Computed values

compound  symmetry  theory  remark  result
FeRh(100) [Pm-3m]/KMnF3(100) [Pm-3m] stack  -  r2SCAN+rVV10  this method failed a lab check: work of separation  ideal work of separation (W_sep) 1.59 J/m²
Ti3Sr on amorphous ZrO2  -  r2SCAN with HSE06 band edges  a learned potential made the glass; doubtful  Φ_Bp 4.43 eV
HfH2(101) [I4/mmm]/AlGa3N4(010) [Cm] [wurtzite (11-20)] stack  -  r2SCAN+rVV10  -  minimum distance across the interface d_min 2.13 Å; interface dipole -0.440 eV
NbIr3(111) [Pm-3m]/TiTe2(0001) [P-3m1] stack, lattice match 2  -  r2SCAN+rVV10  -  ideal work of separation (W_sep) 1.76 J/m²; minimum distance across the interface d_min 2.61 Å; contact potential difference Φ(NbIr3) − Φ(TiTe2) 0.229 eV
LaZn(100) [Pm-3m]/Mo2N(001) [I41/amd] stack  -  r2SCAN+rVV10  -  ideal work of separation (W_sep) 3.21 J/m²; minimum distance across the interface d_min 2.20 Å; contact potential difference Φ(LaZn) − Φ(Mo2N) 0.360 eV
KF(100) [Fm-3m]/GaAs(100) [F-43m] stack  -  r2SCAN+rVV10  -  ideal work of separation (W_sep) 0.417 J/m²; minimum distance across the interface d_min 1.93 Å; interface dipole -1.83 eV
Fm-3m PbTe(100) on Pnma GeSe(100)  -  r2SCAN+rVV10 with HSE06 band edges  -  band offset VBM(PbTe) − VBM(GeSe) -0.107 eV; band offset CBM(PbTe) − CBM(GeSe) -1.05 eV
P41212 TeO2(101) on R-3m SrNiF6(11-20)  -  r2SCAN+rVV10 with HSE06 band edges  -  band offset VBM(TeO2) − VBM(SrNiF6) 2.51 eV; band offset CBM(TeO2) − CBM(SrNiF6) 2.80 eV
ZrNCl/antimonene van der Waals heterostructure  -  r2SCAN+rVV10 with HSE06 band edges  -  band offset CBM(ZrNCl) − CBM(antimonene) -1.15 eV
Na3P(10-10) [P63/mmc] contacted by Ta2Ni(110) [I4/mcm]  -  r2SCAN+rVV10 with HSE06 band edges  this method failed a lab check: a barrier's change between two metals on one substrate  Φ_Bn -0.472 eV; Φ_Bp 1.63 eV
V3Bi/a-ZrO2 interface  -  r²SCAN  a learned potential made the glass; this method failed a lab check: effective work function on HfO₂  effective work function 4.13 eV
MnAs(10-11) [P63/mmc]/Cu2GeTe3(101) [Imm2] stack  -  r2SCAN+rVV10  -  ideal work of separation (W_sep) 1.37 J/m²; minimum distance across the interface d_min 2.33 Å; contact potential difference Φ(MnAs) − Φ(Cu2GeTe3) -1.09 eV
Fm-3m Al(110) on P42/n Ag4SiO4(110), fit 3  -  r2SCAN+rVV10 with HSE06 band edges  this method failed a lab check: a barrier's change between two metals on one substrate  Φ_Bn 0.242 eV; Φ_Bp 1.56 eV
CaMg2As2(0001) [P-3m1] contacted by NbN(10-11) [P-6m2]  -  r2SCAN+rVV10 with HSE06 band edges  this method failed a lab check: a barrier's change between two metals on one substrate  Φ_Bn 0.402 eV; Φ_Bp 1.44 eV
Mg2NiO3  Immm  r2SCAN+rVV10  -  theoretical density 4.72 g/cm3; formation energy ΔE_cp relative to the most competing phases 8 meV atom⁻¹; E_coh 5.28 eV atom⁻¹
TmAu(110) [Pm-3m]/TaN(100) [Fm-3m] stack, lattice match 2  -  r2SCAN+rVV10  -  ideal work of separation (W_sep) 2.18 J/m²; minimum distance across the interface d_min 2.33 Å; contact potential difference Φ(TmAu) − Φ(TaN) 0.462 eV